Simulation summary

Ga7PAs2Sb4 (Imm2, no. 44), neutral missing Ga atom (site 6 of 7), 28-atom supercell, elemental reference states / r2SCAN+rVV10 (remark: doubtful) / formation energy: 3.49 eV
Ta4NiPt (I422, no. 97) / DFT-PBEsol / density of states within about 0.4 eV of the Fermi level: 0.805 states/eV per atom / shear modulus (Hill average): 100.4 GPa / Young's modulus (Hill average): 264.8 GPa / energy of mixing from Ta2Ni and Ta2Pt in the I4/mcm structure: -4.281 meV/atom / Poisson's ratio (Hill average): 0.319 / longitudinal speed of sound in a polycrystal: 4.766 km/s
Ca3Ir4Sn4 (I-42m) / DFT-PBEsol / density of states within about 0.4 eV of the Fermi level: 0.466 states/eV per atom
SrCaRhGa (R3m, no. 160) / PET-OMAD-S (machine-learned potential) / formation energy: -0.49 eV/atom
rock-salt niobium carbide, Nb-site Sc, site fraction 1/16 / hybrid DFT (HSE06) (remark: doubtful) / substitution energy: -0.46 eV
Rb2TeBr4I2 (I4/m, no. 87) / hybrid DFT (HSE06) / lattice constant a: 7.947 Å
MoN (P3m1), Ga substituting for Mo, 1 in 18 / hybrid DFT (HSE06) / density of states within about 0.4 eV of the Fermi level: 0.425 states/eV per atom
CsCo2S2 (I4/mmm), (101) surface, 7.1 Å film / DFT (r2SCAN) / net magnetic moment: 1.00 μB/atom
MgBePo2 (P-4m2, no. 115) / hybrid DFT (HSE06) / density: 6.141 g/cm³ / mean distance to the nearest neighbour: 2.646 Å / mean distance from Be to its 4 nearest neighbours: 2.580 Å / mean distance from Mg to its 4 nearest neighbours: 2.847 Å
ordered In0.75Ga0.25P (I212121, no. 24), neutral missing In atom (site 2 of 3), 32-atom supercell, elemental reference states / DFT (r2SCAN) (remark: doubtful: it includes the strain energy of another functional's geometry) / formation energy: 4.59 eV
YAuSi (001) surface (Pnma, no. 62), 15.4 Å thick / DFT (r2SCAN) (remark: doubtful: it includes the strain energy of another functional's geometry) / surface energy: 1.65 J/m2
ordered In0.4Ga0.6P0.2As0.8 (Cm, no. 8), In-site Al (next to 3 As and 1 P), site fraction 1/6 / AM05 (remark: doubtful: it includes the strain energy of another functional's geometry) / substitution energy: -0.47 eV